First-principles data

Formula; Space group; Case; Theory; Remark; Result
Ag1 F5 Te1; Pnma, No. 62; -; HSE06 hybrid DFT; -; calculated bandgap in the monolayer limit 5.41 eV
Au2 O7 Se2; Pba2, No. 32; fluorine incorporated on the oxygen sublattice (F_{O}), site 2a: 0 0 0.69; HSE06 hybrid DFT; further charges may be stable; "(1+/0) level relative to the valence band maximum 1.59 eV; (1+/0) level's depth below the conduction band minimum 1.40 eV; (0/1-) level relative to the valence band maximum 2.40 eV; (0/1-) level's depth below the conduction band minimum 0.59 eV"
As1 Ba1 Ca1 Mg1 P1; Cmc21, No. 36; phosphorus-site vacancy (V_{P}); HSE06 hybrid DFT; further charges may be stable; "(2+/1+) level relative to the valence band maximum 0.20 eV; (2+/1+) level's depth below the conduction band minimum 1.11 eV; (1+/0) level relative to the valence band maximum 1.29 eV; (1+/0) level's depth below the conduction band minimum 0.02 eV"
wurtz-kesterite Li2ZnSnSe4; -; selenium-site vacancy (V_{Se}), Wyck. 2a, frac. coords. 0.87 0.35 0.75, most defect-favoring growth limit; r²SCAN with HSE06 band edges; further charges may be stable; formation energy with the Fermi level at midgap 1.20 eV